Calculated properties

PBEsol predicts that the Ni₂RhTe₆(101̄0) surface [P3̄1m, No. 162] (film thickness 11.6 Å) has a density of states N(E) averaged over approximately EF ± 0.2 eV of 0.576 states/eV per atom.
r2SCAN predicts that CoNi₅ [P6̄m2, No. 187] has a density of states N(E) averaged over approximately EF ± 0.2 eV of 1.237 states/eV per atom, a spin polarization around the Fermi energy of -77.67 %, a VRH shear modulus G of 96.95 GPa, an aggregate Young's modulus Y (VRH) of 253.4 GPa, an elastic tensor component C11 of 382.4 GPa and an elastic tensor component C12 of 162.4 GPa.
MACE-MPA-0 (machine-learned potential) predicts that Cu_Cr in Cr₄GaW [F4̄3m, No. 216] (substitution level 1/16) has a substitution energy of 0.8 eV.
r2SCAN predicts that neutral Bᵢ in MoN₂WZr [Cc, No. 9] (30-atom host supercell) has a maximum host-atom displacement Δr_max of 0.120 angstrom.
r2SCAN+D3(BJ) gives a sheet of W2Mo3S9Se [Cm] (2 layers) a directionally averaged hole effective mass (harmonic mean) of 1.020 m₀.
PBEsol gives neutral V_Ag in Ag₃AuBa₈ [R3̄m, No. 166] (24 atoms per supercell, pure elements as reference) a defect formation enthalpy ΔHf of 0.3 eV.
PBEsol predicts that neutral V_In (site 3 of 4) in In₁₁La₃Pd [P4/mmm, No. 123] (30 atoms per supercell, pure elements as reference) has a defect formation enthalpy ΔHf of 1.2 eV.
HSE06 predicts that neutral Oᵢ in Bi₂S₆Ta₃ [P6₃/mcm, No. 193] (44 atoms per supercell, pure elements as reference) (remark: doubtful: it includes the strain energy of another functional's geometry) has a defect formation enthalpy ΔHf of -0.9 eV.